{"compound": "zinc-blende GaAs", "space_group": "F-43m", "system": "N on As's site next to interstitial H, charge 0, spin 1/2, about C3v symmetry, nucleus: As with 4 Ga at 2.45 to 2.48 Å, 8.4 Å from the atom with the most spin, mean of 6 alike", "method": "DD-PBE0 on HSE06 geometries", "⁷⁵As nuclear quadrupole coupling constant [MHz]": 11.0, "spin-up minus spin-down electron count in the atom's Voronoi cell [electrons]": 0.001}